Computed values

## Mg6S4TeSe (P3), (0001) in-plane biaxial strain of -3.6%
revPBE results
theoretical direct band gap: 2.738 eV

## CdCr4O9 (P4/n)
PBE+U results
magnetization M: 0.57 Bohr magnetons per atom

## AgFeNiAl (F-43m)
PBE results
magnetization M: 0.81 Bohr magnetons per atom

## MgSnAs2 (R3m), -1.5% strain applied along the [11-20] axis
PET-MAD-S 1.6 (machine-learned potential) results
volume per atom: 27.7 Å3/atom